The band of the rock of NH2 bonded to Si (one mode per cell) at the reacting site after the step N-HfCl3* + N2H4 → N-HfCl2(NHNH2)* + HCl (earlier: HfCl4 binds at N-H and loses Cl as HCl) on β-Si3N4(0001) with 6.0 NH2/nm² and 6.0 NH/nm² (simulation cell of 1.5 nm²) was studied in rev-vdW-DF2 (remark: not checked against measurements; the product may have lower forms; less sure, as it couples to atoms that were held), where its infrared intensity (per cell, field normal to the surface) equals 8.1 km/mol.